Computed values

Hf2N2S (space group P-3m1, No. 164) / DFT-HSE06 / formation energy -1.86 eV per atom
KZr3Te6 (space group R-3, No. 148) / r2SCAN+rVV10 / formation energy -1.12 eV per atom
NaAu3Sn2 (space group C2/c, No. 15) / DFT-r2SCAN / formation energy -0.13 eV per atom
Ni2TeO6 (space group P4_2/mnm, No. 136) / r2SCAN+U / formation energy -1.04 eV per atom
Cs3RbBr4 (space group R-3m, No. 166) / HSEsol / formation energy -1.91 eV per atom
RhSbS (space group P2_13, No. 198) / DFT-r2SCAN / formation energy -0.68 eV per atom
Co2VSi (space group Fm-3m, No. 225) / DFT-PBE / formation energy -0.43 eV per atom
RhVO4 (space group P2/c) / DFT-r2SCAN / formation energy -1.82 eV per atom
NiTi2O5 (space group Cmc21) / r2SCAN+U / formation energy -2.75 eV per atom
ScTiNi2Sn (space group P4/mbm) / DFT-r2SCAN / formation energy -0.56 eV per atom
CeCoIn5 (space group P4/mmm) / DFT-PBE / formation energy -0.26 eV per atom
Zr2BSe2 (space group P-3m1, No. 164) / r2SCAN+rVV10 / formation energy -1.07 eV per atom
NaLi2Bi (space group Fm-3m, No. 225) / DFT-r2SCAN / formation energy -0.60 eV per atom
NaRh2H7 (space group Cmmm) / DFT-r2SCAN / formation energy -0.15 eV per atom
RbTaS3 (space group Pnma, No. 62) / r2SCAN+rVV10 / formation energy -1.32 eV per atom
Si7H10 (space group R3, No. 146) / DFT-r2SCAN / formation energy 0.06 eV per atom